- 4H-carborundum [P63mc, no. 186], pair made of scandium incorporated on the silicon sublattice and aluminum incorporated on the silicon sublattice (ScSi–AlSi), 4H polytype, charge -1, spin 1/2, on the hexagonal site of Si and the quasi-cubic site of Si, about Cs symmetry, nucleus: C with 4 Si at 1.87 to 1.91 Å, 2.81 Å from the atom with the most spin, mean of 2 alike: DFT-HSE06 ¹³C isotropic hyperfine parameter a_iso 17.5 MHz, anisotropic ¹³C HFC A_aniso (A∥ = A_iso + 2A_aniso) 6.33 MHz, local spin population from Voronoi analysis 0.057 electrons, local s-channel spin population (PAW-sphere projection) 0.004 electrons, spin-up minus spin-down p occupation in the atom's PAW sphere 0.033 electrons
- C (carbon) [Fd-3m, no. 227], substitutional mercury atom (HgC), charge 0, spin 1, about C2v symmetry, nucleus: C with 4 C at 1.49 to 1.57 Å, 1.49 Å from the atom with the most spin, mean of 4 alike: PBEsol on HSE06 geometries ¹³C isotropic hyperfine parameter a_iso -6.66 MHz, anisotropic ¹³C HFC A_aniso (A∥ = A_iso + 2A_aniso) 0.77 MHz, local spin population from Voronoi analysis 0.008 electrons